At the r2SCAN+rVV10 level, TaTe<sub>2</sub> (R-3m) shows a DOS(E<sub>F</sub>) (with SOC) of 0.64 per eV per atom. At the r2SCAN+rVV10 level, AuGeTe (Pmn2<sub>1</sub>) shows a DOS(E<sub>F</sub>) (with SOC) of 0.31 per eV per atom. At the r2SCAN+rVV10 level, PtPSe4 (C2/m) shows a DOS(E<sub>F</sub>) (with SOC) of 0.44 per eV per atom. According to r2SCAN, La4PtSn3 (Pmm2) has a DOS(E<sub>F</sub>) (with SOC) of 0.65 per eV per atom. According to r2SCAN, Ca<sub>3</sub>TiTa<sub>3</sub>N<sub>8</sub> (R-3m) has a DOS(E<sub>F</sub>) (with SOC) of 0.15 per eV per atom and a spin-orbit-corrected cohesive energy E<sub>coh</sub> of 6.24 eV per atom. According to r2SCAN, LaMg2Ir (Cmcm) has a DOS(E<sub>F</sub>) (with SOC) of 0.70 per eV per atom and a spin-orbit-corrected cohesive energy E<sub>coh</sub> of 3.90 eV per atom. According to r2SCAN+rVV10, InGaBi (P2<sub>1</sub>/m) has a DOS(E<sub>F</sub>) (with SOC) of 0.42 per eV per atom. At the r2SCAN level, Pt<sub>6</sub>Zn<sub>5</sub>Ga (Immm) shows a DOS(E<sub>F</sub>) (with SOC) of 0.18 per eV per atom. According to r2SCAN, EuPtSn (Pnma) has a DOS(E<sub>F</sub>) (with SOC) of 1.12 per eV per atom. At the r2SCAN+rVV10 level, Ba<sub>2</sub>AlSnTe<sub>5</sub> (Cmc2<sub>1</sub>) shows a DOS(E<sub>F</sub>) (with SOC) of 0.38 per eV per atom. According to r2SCAN, TaMnRh<sub>2</sub> (I4/mmm) has a DOS(E<sub>F</sub>) (with SOC) of 0.19 per eV per atom and a spin-orbit-corrected cohesive energy E<sub>coh</sub> of 5.88 eV per atom. At the r2SCAN level, Pu<sub>3</sub>Cl<sub>3</sub>F<sub>5</sub> (P-62m) shows a DOS(E<sub>F</sub>) (with SOC) of 0.76 per eV per atom. At the r2SCAN level, Rh<sub>6</sub>PtZn (C2/m) shows a DOS(E<sub>F</sub>) (with SOC) of 1.05 per eV per atom and a spin-orbit-corrected cohesive energy E<sub>coh</sub> of 4.88 eV per atom. At the r2SCAN level, MgPtZn<sub>3</sub> (P2<sub>1</sub>/m) shows a DOS(E<sub>F</sub>) (with SOC) of 0.22 per eV per atom and a spin-orbit-corrected cohesive energy E<sub>coh</sub> of 2.63 eV per atom. At the r2SCAN level, B33 HfNi (Cmcm) shows a DOS(E<sub>F</sub>) (with SOC) of 0.58 per eV per atom and a spin-orbit-corrected cohesive energy E<sub>coh</sub> of 5.80 eV per atom. According to r2SCAN, MgZr<sub>2</sub>Au<sub>6</sub> (C2/m) has a DOS(E<sub>F</sub>) (with SOC) of 0.38 per eV per atom.